Simulation summary

crystal; space group; functional; ωp [eV]; root-mean-square Fermi velocity [×10⁵ m/s]; figure of merit ρ0λ [×10⁻¹⁶ Ω m²]; smallest principal plasma frequency [eV]; ωp,max [eV]; resistivity × MFP along the best axis [×10⁻¹⁶ Ω m²]
PtCuZn2; P4/mmm; r2SCAN meta-GGA; 7.83; 9.65; 8.31; 7.37; 8.66; 7.53
Y2Ni7Al12; P-6; r2SCAN meta-GGA; 3.27; 4.87; 23.7; 2.05; 4.86; 11.3